According to r2SCAN+U, the (1-11) surface of rhodonite (manganese(II) metasilicate) (outermost layer O (out of MnO2), subsurface Mn (out of MnSiO2), O (out of MnO), Mn (out of MnO), SiO2 (out of MnSiO2), O, MnO (out of MnO2) and MnSiO, from the bulk band edges) has an electron affinity of 2.53 eV. At the r2SCAN+rVV10 level, the (100) surface of CdMg2SeS2 [#36] (outermost layer CdSe, subsurface MgS, from the bulk band edges) shows an electron affinity of 3.90 eV. At the DFT-HSE06 level, the (110) surface of Bi2TiO5 (bismuth titanium oxide) [#36] (outermost layer Bi, subsurface O, from the bulk band edges) shows an electron affinity of 2.02 eV. At the DFT-HSE06 level, the (210) surface of barium sulphate (BaSO4) [#62] (outermost layer O, subsurface O and BaSO2, from the bulk band edges) shows an electron affinity of 0.46 eV.